formula  case  method  remark  initial-state Ga 1s binding-energy shift (relative to its element's mean in the defect-free film) [eV]  initial-state Ga 1s binding-energy shift (relative to the same atom without the defect) [eV]
a-InGaZnO4 model prepared by cooling at 3 K/ps  Ga atom (bonded to 5 O; 2.45 Å from the defect) at interstitial H (charge -1; as a hydroxyl; nearest metals In at 2.3 Å, Ga at 2.5 Å, In at 2.5 Å, Ga at 2.8 Å and Zn at 3.0 Å)  r²SCAN  not checked against measurements; a learned potential made the glass; metals trap two of the electrons, and in HSE06 such forms are almost never as stable as charge +1; without the cell's charged background, about 0.2 eV higher per unit of positive charge; with the core hole its sign may differ  0.38  0.30